Simulation summary

## reaction Mo(PhEt)2* → Mo(cyclo[C(CHCH3)CHCHCHCHCH])(PhEt)* + H* on Mo(321) precovered with 5.4 CO per nm², 1.67 nm² cell, PhEt: ethylbenzene
harmonic transition-state theory on r2SCAN+rVV10//rev-vdW-DF2 results
remark: the same calculation in rev-vdW-DF2 missed its lab check on clean surfaces' barriers; an adsorbate's ring lies on the surface, and has nearly left its metal; the barrier may be too low, as DFT didn't follow the whole path; may be too fast, as any rise to the separated fragments isn't counted
log10(k_1/s⁻¹), forward step, T = 200 °C: 4.8
log10(k_1/s⁻¹), forward step, T = 300 °C: 6.1
log10(k_1/s⁻¹), forward step, T = 400 °C: 6.9

## dissociation of adsorbed Ta(CH₃)(NH)Cl₂ to adsorbed Ta(CH₃)Cl₂ and NH on N-terminated ε-TaN(10-11)
harmonic transition-state theory on optB88-vdW//rev-vdW-DF2 results
remark: the same calculation in rev-vdW-DF2 missed its lab check on barriers; the saddle has no imaginary mode on a rigid slab; the barrier may be far too high, as the path may not begin at the reactant's lowest pose
log10(k_1/s⁻¹), forward step, T = 200 °C: 3.8
log10(k_1/s⁻¹), forward step, T = 300 °C: 5.2
log10(k_1/s⁻¹), forward step, T = 400 °C: 6.2
common logarithm of the rate constant of the back reaction in s⁻¹ per site, at 300 °C and unit coverages: 4.9

## Al(CH₃)₃* + ZrCl₄* → Al(CH₃)₃Cl* + ZrCl₃* over Al-terminated ZrAl₃(110) in the D0_23 structure
harmonic transition-state theory on rev-vdW-DF2 results
remark: this method missed its lab check on barriers
log10 of the forward rate coefficient in s⁻¹ per surface site at 200 °C, for unit coverages of the reactants: -4.0
log10 of the forward rate coefficient in s⁻¹ per surface site at 300 °C, for unit coverages of the reactants: -0.9
log10 of the forward rate coefficient in s⁻¹ per surface site at 400 °C, for unit coverages of the reactants: 1.3
common logarithm of the rate constant of the back reaction in s⁻¹ per site, at 300 °C and unit coverages: 7.5

## CH₂NH₂* → CHNH₂* + H* step on a θ-CuAl₂(101) slab with mixed Al/Cu termination
harmonic transition-state theory on RPBE//rev-vdW-DF2 results
log10(k_1/s⁻¹), forward step, T = 200 °C: -0.7
log10(k_1/s⁻¹), forward step, T = 300 °C: 1.6
log10(k_1/s⁻¹), forward step, T = 400 °C: 3.3
common logarithm of the rate constant of the back reaction in s⁻¹ per site, at 300 °C and unit coverages: 5.9

## surface reaction C₂H₂* → CHC* + H* over η2-CuAl(001) (Al/Cu termination, b < c < a setting)
harmonic transition-state theory on r2SCAN+rVV10//rev-vdW-DF2 results
remark: the same calculation in rev-vdW-DF2 missed its lab check on barriers
log10(k_1/s⁻¹), forward step, T = 200 °C: -2.3
log10(k_1/s⁻¹), forward step, T = 300 °C: 0.4
log10(k_1/s⁻¹), forward step, T = 400 °C: 2.3
common logarithm of the rate constant of the back reaction in s⁻¹ per site, at 300 °C and unit coverages: 6.5
base-10 logarithm of the reactive sticking coefficient at 300 °C: 0.0

## reaction Rh(C2H4)2(acac)* → Rh(CH3C(O)CHC(CH2)O)(C2H4)2* + H* on Rh(211) precovered with 11.2 B per nm², 1.78 nm² cell, acac: acetylacetonate
harmonic transition-state theory on r2SCAN+rVV10//rev-vdW-DF2 results
remark: the same calculation in rev-vdW-DF2 missed its lab check on clean surfaces' barriers; the slab's lower magnetic state isn't used; may be too fast, as any rise to the separated fragments isn't counted
log10(k_1/s⁻¹), forward step, T = 200 °C: 7.5
log10(k_1/s⁻¹), forward step, T = 300 °C: 8.5
log10(k_1/s⁻¹), forward step, T = 400 °C: 9.2
base-10 logarithm of the reactive sticking coefficient at 300 °C: 0.0

## H₂O(ads) → OH(ads) + H(ads) on Ru(0001) with 1.3 nm⁻² of preadsorbed 1,5-cyclooctadiene, 1.59 nm² cell, cod: 1,5-cyclooctadiene
harmonic transition-state theory on rev-vdW-DF2 results
remark: this method missed its lab check on clean surfaces' barriers
log10(k_1/s⁻¹), forward step, T = 200 °C: 7.6
log10(k_1/s⁻¹), forward step, T = 300 °C: 8.4
log10(k_1/s⁻¹), forward step, T = 400 °C: 9.1
common logarithm of the rate constant of the back reaction in s⁻¹ per site, at 300 °C and unit coverages: 4.1

## the reaction CH3* → CH2* + H* on Ir(100)
harmonic transition-state theory on r2SCAN+rVV10//rev-vdW-DF2 results
remark: the same calculation in rev-vdW-DF2 missed its lab check on barriers
log10(k_1/s⁻¹), forward step, T = 200 °C: 12.3
log10(k_1/s⁻¹), forward step, T = 300 °C: 12.4
log10(k_1/s⁻¹), forward step, T = 400 °C: 12.5
common logarithm of the rate constant of the back reaction in s⁻¹ per site, at 300 °C and unit coverages: 7.9

## H elimination from adsorbed cyclo[C(CHCH₂)CHCHCHCH] to cyclo[C(CHCH)CHCHCHCH]* and H* on the NiSi(010) surface terminated by both Ni and Si (axes b < a < c)
harmonic transition-state theory on r2SCAN+rVV10//rev-vdW-DF2 results
remark: the same calculation in rev-vdW-DF2 missed its lab check on barriers
log10(k_1/s⁻¹), forward step, T = 200 °C: -3.8
log10(k_1/s⁻¹), forward step, T = 300 °C: -0.9
log10(k_1/s⁻¹), forward step, T = 400 °C: 1.2
common logarithm of the rate constant of the back reaction in s⁻¹ per site, at 300 °C and unit coverages: 1.9

## fragmentation of surface-bound AlH(CH₃)₂ into AlH(CH₃) and CH₃ adsorbates on Al-terminated Al₃Ti(110) after preadsorption of 15.0 × 10¹⁴ F atoms/cm², supercell area of 1.4 nm²
harmonic transition-state theory on RPBE//rev-vdW-DF2 results
remark: the surface itself rearranges; an adsorbed state may be short-lived; the layer has a lower arrangement that the search missed; the barrier may be too high, as the path starts above the reactants' lowest state; the saddle has no imaginary mode on a rigid slab; the layer rearranges into a higher form than its reference, and a lower one may exist; may include a further rebuilding of the surface; the saddle is mainly another motion than the bond's breaking
log10(k_1/s⁻¹), forward step, T = 200 °C: -4.8
log10(k_1/s⁻¹), forward step, T = 300 °C: -1.9
log10(k_1/s⁻¹), forward step, T = 400 °C: 0.2

## reaction Al(C2H5)3* → Al(C2H5)2* + C2H5* on Al/Ni-terminated NiAl(110) precovered with 3.0 (EtCp) per nm², supercell area of 1.64 nm²
harmonic transition-state theory on RPBE//rev-vdW-DF2 results
remark: it may split as it lands; may be too fast, as any rise to the separated fragments isn't counted; the reactant is unbound in this method, so this means little
log10(k_1/s⁻¹), forward step, T = 200 °C: -3.7
log10(k_1/s⁻¹), forward step, T = 300 °C: -1.2
log10(k_1/s⁻¹), forward step, T = 400 °C: 0.5

## the reaction Al(CH3)2Cl* → Al(CH3)2* + Cl* on Al/Ir-terminated IrAl(110) precovered with 15.6 Ir per nm², 1.02 nm² cell
harmonic transition-state theory on rev-vdW-DF2 results
remark: this method missed its lab check on clean surfaces' barriers; a bond is so stretched that an adsorbate may be little more than its pieces; an adsorbed state may be short-lived; it may split as it lands; the barrier may be far too high, as the path may not begin at the reactant's lowest pose; may be too fast, as any rise to the separated fragments isn't counted
log10(k_1/s⁻¹), forward step, T = 200 °C: 8.2
log10(k_1/s⁻¹), forward step, T = 300 °C: 9.0
log10(k_1/s⁻¹), forward step, T = 400 °C: 9.6

## the reaction Al(CH3)3* → Al(CH3)2* + CH3* on Al/Sc-terminated Al3Sc(111) precovered with 8.6 CH3 per nm², 1.16 nm² cell
harmonic transition-state theory on r2SCAN+rVV10//rev-vdW-DF2 results
remark: the same calculation in rev-vdW-DF2 missed its lab check on clean surfaces' barriers; the barrier may be too high, as the path starts above the reactants' lowest state
log10(k_1/s⁻¹), forward step, T = 200 °C: -10.0
log10(k_1/s⁻¹), forward step, T = 300 °C: -6.3
log10(k_1/s⁻¹), forward step, T = 400 °C: -3.8
common logarithm of the rate constant of the back reaction in s⁻¹ per site, at 300 °C and unit coverages: 4.6
decadic logarithm of the reactive sticking coefficient at 300 °C in the absence of blocking by the layer: -18.1

## surface reaction Hf(HCl)NCl₃_ads → HfNCl₃_ads + HCl_ads at the Hf/N-terminated (100) surface of HfN
harmonic transition-state theory on r2SCAN+rVV10//rev-vdW-DF2 results
remark: the same calculation in rev-vdW-DF2 missed its lab check on barriers; freeing the products takes more than this barrier; only an estimate, as no saddle converged; a reactant or product has no intact minimum
log10(k_1/s⁻¹), forward step, T = 200 °C: 8.5
log10(k_1/s⁻¹), forward step, T = 300 °C: 9.2
log10(k_1/s⁻¹), forward step, T = 400 °C: 9.7

## surface reaction SiH₂I₂* → SiH₂I* + I* over CoSi(100) (Co/Si termination) at an iPr-amd coverage of 1.3 per nm², 1.56 nm² cell, iPr-amd: N,N'-diisopropylacetamidinate
harmonic transition-state theory on rev-vdW-DF2 results
remark: this method missed its lab check on clean surfaces' barriers
log10(k_1/s⁻¹), forward step, T = 200 °C: 6.5
log10(k_1/s⁻¹), forward step, T = 300 °C: 7.6
log10(k_1/s⁻¹), forward step, T = 400 °C: 8.4
common logarithm of the rate constant of the back reaction in s⁻¹ per site, at 300 °C and unit coverages: -1.9
decadic logarithm of the reactive sticking coefficient at 300 °C in the absence of blocking by the layer: 0.0

## dissociation of adsorbed SiCl₂I into SiClI* and Cl* on Si-terminated Mo₅Si₃(110)
harmonic transition-state theory on optB88-vdW//rev-vdW-DF2 results
remark: the same calculation in rev-vdW-DF2 missed its lab check on barriers; further bonds break past the saddle
log10(k_1/s⁻¹), forward step, T = 200 °C: 11.2
log10(k_1/s⁻¹), forward step, T = 300 °C: 11.5
log10(k_1/s⁻¹), forward step, T = 400 °C: 11.7
common logarithm of the rate constant of the back reaction in s⁻¹ per site, at 300 °C and unit coverages: 3.4

## reaction TiCpCl3* + H* → TiCpCl2* + HCl* on Si-terminated C54-TiSi2(111) precovered with 13.9 H per nm², supercell area of 1.36 nm²
harmonic transition-state theory on optB88-vdW//rev-vdW-DF2 results
remark: the same calculation in rev-vdW-DF2 missed its lab check on clean surfaces' barriers; the surface itself rearranges; may include a further rebuilding of the surface; may be too fast, as any rise to the separated fragments isn't counted
log10 of the forward rate coefficient in s⁻¹ per surface site at 200 °C, for unit coverages of the reactants: -2.8
log10 of the forward rate coefficient in s⁻¹ per surface site at 300 °C, for unit coverages of the reactants: 0.0
log10 of the forward rate coefficient in s⁻¹ per surface site at 400 °C, for unit coverages of the reactants: 2.0

## reaction Al(CH3CH(CH2)CH3)(dmap)* → Al(dmap)* + CH3CH(CH2)CH3* on Al-terminated Ni2Al3(10-11), dmap: 1-dimethylamino-2-propoxide
harmonic transition-state theory on r2SCAN+rVV10//rev-vdW-DF2 results
remark: the same calculation in rev-vdW-DF2 missed its lab check on barriers
log10(k_1/s⁻¹), forward step, T = 200 °C: 2.0
log10(k_1/s⁻¹), forward step, T = 300 °C: 3.9
log10(k_1/s⁻¹), forward step, T = 400 °C: 5.2
common logarithm of the rate constant of the back reaction in s⁻¹ per site, at 300 °C and unit coverages: 3.0

## the reaction CH3CH2OH* → CH2CH2OH* + H* on Pt(111)
harmonic transition-state theory on rev-vdW-DF2 results
remark: this method missed its lab check on barriers
log10(k_1/s⁻¹), forward step, T = 200 °C: 5.0
log10(k_1/s⁻¹), forward step, T = 300 °C: 6.2
log10(k_1/s⁻¹), forward step, T = 400 °C: 7.0
common logarithm of the rate constant of the back reaction in s⁻¹ per site, at 300 °C and unit coverages: 5.4
base-10 logarithm of the reactive sticking coefficient at 300 °C: -4.5

## TaI₅* → TaI₄* + I* on Al₃Ta(110), Al-terminated, 5.0 C₂H₅ nm⁻² precoverage, supercell area of 1.4 nm²
harmonic transition-state theory on optB88-vdW//rev-vdW-DF2 results
remark: the same calculation in rev-vdW-DF2 missed its lab check on clean surfaces' barriers; the layer rearranges into a higher form than its reference, and a lower one may exist; may be too fast, as any rise to the separated fragments isn't counted
log10(k_1/s⁻¹), forward step, T = 200 °C: 8.4
log10(k_1/s⁻¹), forward step, T = 300 °C: 9.2
log10(k_1/s⁻¹), forward step, T = 400 °C: 9.7

## the reaction CH3CH(CH3)NCHCH3* → CH3CH(CH3)NCCH3* + H* on Co/Si-terminated CoSi2(110)
harmonic transition-state theory on optB88-vdW//rev-vdW-DF2 results
remark: the same calculation in rev-vdW-DF2 missed its lab check on barriers
log10(k_1/s⁻¹), forward step, T = 200 °C: 8.6
log10(k_1/s⁻¹), forward step, T = 300 °C: 9.4
log10(k_1/s⁻¹), forward step, T = 400 °C: 10.0
common logarithm of the rate constant of the back reaction in s⁻¹ per site, at 300 °C and unit coverages: 8.3
base-10 logarithm of the reactive sticking coefficient at 300 °C: 0.0

## elementary step *SiBrI₃ → *SiBrI₂ + *I on tetragonal-phase MoSi₂(110) with mixed Mo/Si termination
harmonic transition-state theory on RPBE//rev-vdW-DF2 results
remark: the barrier may be too low, as DFT didn't follow the whole path
log10(k_1/s⁻¹), forward step, T = 200 °C: 9.4
log10(k_1/s⁻¹), forward step, T = 300 °C: 9.9
log10(k_1/s⁻¹), forward step, T = 400 °C: 10.3
common logarithm of the rate constant of the back reaction in s⁻¹ per site, at 300 °C and unit coverages: 2.2
base-10 logarithm of the reactive sticking coefficient at 300 °C: 0.0

## the reaction Rh(PF3)* → Rh* + PF3* on Si-terminated MnP-type RhSi(011) (axes b < a < c) precovered with 15.2 Si per nm², 1.58 nm² cell
harmonic transition-state theory on RPBE//rev-vdW-DF2 results
remark: the surface itself rearranges; only an estimate, as no saddle converged
log10(k_1/s⁻¹), forward step, T = 200 °C: -3.9
log10(k_1/s⁻¹), forward step, T = 300 °C: -0.9
log10(k_1/s⁻¹), forward step, T = 400 °C: 1.2
common logarithm of the rate constant of the back reaction in s⁻¹ per site, at 300 °C and unit coverages: 9.1

## the reaction RuCl2(CO)3* → RuCl2(CO)2* + CO* on Al-terminated RuAl(100) precovered with 3.7 Cl per nm², 1.07 nm² cell
harmonic transition-state theory on RPBE//rev-vdW-DF2 results
remark: the search may have missed a lower arrangement of the layer; may be too fast, as any rise to the separated fragments isn't counted
log10(k_1/s⁻¹), forward step, T = 200 °C: -2.0
log10(k_1/s⁻¹), forward step, T = 300 °C: 0.4
log10(k_1/s⁻¹), forward step, T = 400 °C: 2.1
decadic logarithm of the reactive sticking coefficient at 300 °C in the absence of blocking by the layer: -0.1

## reaction Si₂H₆* + Cl* → SiH₃SiH₂* + HCl* on Si-terminated TaSi₂(10-12) precovered with 9.2 Cl per nm², supercell area of 1.53 nm²
harmonic transition-state theory on r2SCAN+rVV10//rev-vdW-DF2 results
remark: the same calculation in rev-vdW-DF2 missed its lab check on clean surfaces' barriers; the surface itself rearranges; the layer rearranges into a lower form than its reference; it may split as it lands; the layer rearranges into a higher form than its reference, and a lower one may exist; an adsorbed state may be short-lived; the layer has a lower arrangement that the search missed; the barrier may be too high, as the path starts above the reactants' lowest state; may include a further rebuilding of the surface; the layer is metastable
log10 of the forward rate coefficient in s⁻¹ per surface site at 200 °C, for unit coverages of the reactants: -19.8
log10 of the forward rate coefficient in s⁻¹ per surface site at 300 °C, for unit coverages of the reactants: -14.3
log10 of the forward rate coefficient in s⁻¹ per surface site at 400 °C, for unit coverages of the reactants: -10.5